{"compound": "diffusion of the pair of substitutional Si and a vacancy on Cu sites along the (211) twin boundary in θ-CuAl2", "method": "RPBE", "remark": "not checked against measurements", "segregation energy referenced to the identical defect in bulk CuAl2 (negative values favor segregation) [eV]": -0.44}
{"compound": "diffusion of the Cu vacancy along the coincidence interface of Al-terminated θ-CuAl2(001) with Ta-terminated WC-type TaN(0001)", "system": "surface cell ratio 3:15, misorientation 15°, ε1 = 0.1% and ε2 = -3.7% in TaN", "method": "DFT (PBEsol)", "remark": "the same calculation in r2SCAN missed its lab check; an idealized interface", "segregation energy referenced to the identical defect in bulk CuAl2 (negative values favor segregation) [eV]": -0.61}